DFT results

rev-vdW-DF2 run on trifluoroacetylacetone (enol) adsorbed on bare cubic TaN(100), distorted, coverage 0.65 × 10¹⁴ cm⁻², molecular state (remark: the thin slab distorts; the surface is metastable, as it has a lower form) finished: minimum O-Ta distance between adsorbate O and surface Ta = 2.11 Å
DD-PBE0 on HSE06 geometries run on ZnO, Cu–vacancy defect pair (Cu_Zn–V_Zn), charge +1, spin 2, about C1 symmetry, nucleus: Cu with 4 O at 1.82 to 1.94 Å, part of the defect and with the most spin (remark: the ground state is unsure; sensitive to the k-mesh) finished: integrated spin magnetization in the atom's Voronoi volume = 0.979 electrons
r2SCAN+SOC run on cubic LaH2, after r2SCAN structural relaxation finished: ρ₀λ product (constant mean free path approximation) = 17.4 ×10⁻¹⁶ Ω m²
r2SCAN on an unrelaxed geometry taken from a crystal run on gaseous V(C5H5)2, from the crystal with space group P21/c, 2 formula units per primitive cell finished: energy of the S = 1/2 state relative to the S = 3/2 state = 65 kJ/mol
rev-vdW-DF2//r2SCAN+rVV10 run on adsorbed WOCl4 on β-Si3N4(0001) with surface densities of 6.0 nm⁻² NH2 and 6.0 nm⁻² NH, coverage 0.67 × 10¹⁴ cm⁻², molecular state (remark: not checked against measurements; the gap nearly closes, so it's sensitive to the cell and method) finished: adsorption energy E_ads (negative = exothermic) = -1.09 eV
HSE run on rutile TiO2, Cu incorporated on the Ti sublattice (Cu_Ti), charge -1, spin 1, about D2h symmetry finished: N↑ − N↓ summed over all Cu atoms = 1.09 electrons, N↑ − N↓ summed over all O atoms = 0.89 electrons, N↑ − N↓ summed over all Ti atoms = 0.02 electrons
RPBE//rev-vdW-DF2 run on elementary step AlCl2* → AlCl* + Cl* at the Al/Ir-terminated (110) surface of IrAl finished: energy barrier for the surface reaction from the adsorbed initial state = 0.34 eV
optB88-vdW//rev-vdW-DF2 run on the reaction CH2CHCCH* → CH2CHCC* + H* on Al/Co-terminated CoAl(110) (remark: not checked against measurements) finished: ΔEr (each adsorbed species calculated separately) = 0.01 eV
ωB97M-V//ωB97X-D3(BJ) run on gaseous CoO2⁻, quintet, anion of: cobalt dioxide (remark: the triplet is spin-contaminated, so the true gap may differ much) finished: triplet energy relative to the quintet (without ZPE) = 0.31 eV
r2SCAN on r2SCAN+rVV10 geometries run on amorphous HfO2 with 6.7 OH per nm², surface Hf atom (bonded to 6 O, and to O of the adsorbate; 3.2 Å below the adsorbate-free surface's top heavy atom) beside intact adsorbed SiMe3(OMe), coverage 0.84 per nm² (remark: one small patch, and a learned potential made the glass) finished: ground-state QTAIM charge of Hf = 2.64 e, q_Bader(Hf) with the core hole (hole charge included) = 2.79 e
ωB97X-V run on the transition state of the gas-phase reaction MoCl5 + SiH3NHSiH3 → Mo(N(SiH3)2)Cl4 + HCl, doublet path; second reactant: a molecular model of an imide bridge; surface modeled: silicon nitride finished: breaking molybdenum–chlorine bond distance = 2.74 Å, MBO of the breaking Mo–Cl bond = 0.54, breaking hydrogen–nitrogen bond distance = 1.43 Å, MBO of the breaking H–N bond = 0.22, incipient Mo–N bond distance = 2.02 Å, Mayer bond order of the developing molybdenum–nitrogen bond = 0.79
r²SCAN run on interstitial Cl in amorphous Ga-Zn oxide (Ga:Zn = 1:1), charge -1, as a chloride ion, with Cl bonded to Zn at 2.26 Å, Zn at 2.38 Å, Ga at 2.67 Å (remark: a learned potential made the glass) finished: highest harmonic frequency from a partial Hessian of the defect atoms only = 305 cm^-1, Bader partial charge on that chlorine = -0.66 e
r²SCAN run on F-43m InAs host with germanium incorporated at 1.56% of the arsenic lattice positions (2.8×10²⁰ cm⁻³), neutral dopants in a periodic supercell, lattice constants fixed at the undoped r2SCAN+rVV10 values, without SOC (remark: the same calculation in HSE06 missed its lab check) finished: shift of the absorption onset to higher energy on adding as many holes to the rigid bands of the undoped host = 0.247 eV, hole optical mass from rigid-band filling of the pure host to the same carrier concentration = 0.468 m_0, unscreened Drude plasma frequency of the pure host with equivalent rigid-band hole doping = 0.904 eV
RPBE at r2SCAN's lattice run on alpha-Al2O3, Si–vacancy defect pair (Si_Al–V_Al), charge -2, C3 symmetry, atom: the defect's Si, with 6 O as neighbours finished: Einstein frequency along the stiffest axis (all other atoms fixed) = 525 cm^-1
ωB97X-D3(BJ) run on gaseous OtBu⁻, singlet, anion of: tert-butoxyl radical finished: ZPE correction = 3.301 eV
PBEsol on r2SCAN+rVV10 geometries run on NaCl-type MgO with 1 Be substituted for Mg per 16 formula units, (001) film, biaxial ε∥ = +1%, SG Cm, pc axes a ≤ b (remark: not checked against measurements) finished: avg. O Born effective charge (BEC, aa component) = -1.97 e, site-averaged b-axis Born effective charge of oxygen = -1.97 e, mean O Born charge Z* parallel to the c axis = -1.96 e